1. AgScZr2Te6 (P-31m, no. 162): r2SCAN meta-GGA average volume per atom 30 Å^3/atom
2. CaPb2MgO6 (R3, no. 146), neutral v_Pb center: r2SCAN meta-GGA vacancy-induced Δμ_tot 0.00 Bohr magnetons
3. La2MgTe3Se (Pnma): r2SCAN meta-GGA average volume per atom 38 Å^3/atom
4. MnNi2 (I41/amd, no. 141): r2SCAN meta-GGA heat of formation -0.2 eV per atom
5. low-temperature orthorhombic La2NiO4: r²SCAN+U+rVV10 density ρ 7.05 g/cm3, E_hull (compound itself excluded from the hull) 2 meV atom⁻¹ [experiment: La2NiO4 (Fmmm): density = 7.02 g/cm³ (powder, 298 K, from literature cell parameters, X-ray density)]
6. GaVCl3 (R3c, no. 161): r²SCAN+rVV10 heat of formation -1.3 eV per atom
7. Pt4Ge2SiB (P21), (100) surface: DFT (PBEsol) surface energy σ 1.0 J m⁻²
8. Sr6Pb2O (Fm-3m, no. 225): r2SCAN meta-GGA density ρ 5.34 g/cm3, E_hull (compound itself excluded from the hull) 70 meV atom⁻¹, crystal binding energy relative to isolated atoms 3.23 eV per atom